| compound | method | remark | adsorption free energy in the harmonic approximation at 200 °C and 10 Pa [eV] | adsorption free energy in the harmonic approximation at 300 °C and 10 Pa [eV] | adsorption free energy in the harmonic approximation at 400 °C and 10 Pa [eV] |
|---|---|---|---|---|---|
| AlHCl2 adsorbed on Co(0001) | RPBE//rev-vdW-DF2 | the same calculation in rev-vdW-DF2 missed its lab check on binding energies; a bond is so stretched that an adsorbate may be little more than its pieces; some starts fell apart, so it may be short-lived | 0.66 | 0.91 | 1.15 |